gaseous triplet RuH(OSi(CH3)(OSiH3)2)(tmm)(CO)2, tmm: trimethylenemethane by ωB97X-D3(BJ) (remark: a species has a lower, rearranged form; a species is a high-lying triplet, not what would really form) → μ_tot 3.66 D
unsaturated bond on a Si atom bonded to three other Si atoms, close to the interface of HfSiO4 on Si(001), 0.6 Å into the Si from interface 2, the lower (001) face of Si against HfSiO4 by HISS (remark: one site in one model; the same calculation in HSE06 failed its lab check) → (+1/0) charge transition level above the Si VBM 0.20 eV, (0/-1) charge transition level above the Si VBM 1.21 eV
(100) surface of HfF4 with one extra HfF4 unit, reaction Hf* + F* + SiI4(g) → HfI* + SiFI3(g) at the added Hf atom (originally bonded to 6 F), 1.52 nm² cell by ωB97M-V//r2SCAN+rVV10 (remark: not checked against measurements) → ΔE_uptake of the ligand -0.20 eV
aqueous Si-Si bond oxidation with H2O2 as the oxidant in the SiH2(OH)-Si(GeH3)3 cluster used to model SiGe, 3 further explicit waters, etchant at 1 mol/L, an alternative to the lowest path found, multistep oxidation by LC-ωPBE-D3(BJ)/SMD//B3LYP-D4 (remark: this method missed its lab check) → largest free energy barrier at 25 °C measured from the reactants or any preceding minimum 121.2 kJ/mol